DFT results

CoNi [P-3m1], (10-11) surface, 6.2 Å film | PET-OMat-S (machine-learned potential) | surface energy 2.63 J/m²
K$_{2}$SCl$_{6}$ [C2/m], substitutional bismuth impurity at the sulfur site (Bi$_\text{S}$), on 1 of 4 sublattice sites | CAM-B3LYP | calculated gap between filled and empty levels 3.409 eV | net spin moment of the cell 1 μB | largest spin moment on one atom 0.135 μB
La$_{4}$SbSe$_{2}$S [Imma], neutral antimony-on-sulfur antisite defect (Sb$_\text{S}$), periodic cell with 32 atoms | WC | density of states within about 0.4 eV of the Fermi level 0.513 states/eV per atom
ThCl4 [I41/a], (100) surface, 9.7 Å film | HISS | ionization energy 9.79 eV
Pd10Sn2TeSe3 [Amm2] | PET-OMat-S (machine-learned potential) (remark: doubtful: it includes the strain energy of another functional's geometry) | energy of mixing from Pd5SnTe2 and Pd5SnSe2 in the I4/mmm structure -2.807 meV/atom
AgAlO2 [Pna21], In substituting for Al, 1 in 8 | DFT (PBEsol) | substitution energy 4.43 eV
Cs3RbSe12 [P1] | MS-B86bl (remark: doubtful: it includes the strain energy of another functional's geometry) | formation energy -0.55 eV per atom
MgY$_{3}$Pd$_{2}$CuAl$_{2}$ (010) [Amm2], 12.3 Å slab | vdW-DF-C09 (remark: doubtful: it includes the strain energy of another functional's geometry) | surface energy 1.80 J/m²